Calculated properties

We ran vdW-DF3-opt1 on LiAlS2 [I-42d] and found that its Hill-averaged shear modulus GH is 22.27 GPa, its Young's modulus (Voigt–Reuss–Hill average) is 58.05 GPa, its elastic modulus C11 is 69.25 GPa, its elastic modulus C12 is 32.27 GPa and its elastic modulus C13 is 43.89 GPa.

When Sb2S2Se [Pnnm] is calculated with PET-OMAD-S+D3(BJ) (machine-learned potential), the Hill-averaged shear modulus GH is 23.91 GPa, the Young's modulus (Voigt–Reuss–Hill average) is 60.71 GPa, the highest phonon frequency at q = 0 for the cell used in the calculation is 245.3 cm⁻¹, the Poisson's ratio (Hill) is 0.269, the isotropic aggregate VP is 3.828 km s⁻¹ and the S-wave velocity of the polycrystalline material is 2.151 km s⁻¹.

When Nb3ZnIn2 [P4/mmm] is calculated with r2SCAN, the Hill-averaged shear modulus GH is 62.37 GPa, the Young's modulus (Voigt–Reuss–Hill average) is 163.6 GPa, the elastic modulus C11 is 282.4 GPa, the elastic modulus C12 is 64.37 GPa, the elastic modulus C13 is 99.61 GPa and the elastic modulus C33 is 212.6 GPa.

When FeAu2In2 [P-3m1] is calculated with PET-OMat-S (machine-learned potential), the Hill-averaged shear modulus GH is 9.92 GPa, the Young's modulus (Voigt–Reuss–Hill average) is 28.55 GPa, the elastic modulus C11 is 104.9 GPa, the elastic modulus C12 is 79.28 GPa, the elastic modulus C13 is 55.31 GPa and the elastic modulus C33 is 108.6 GPa.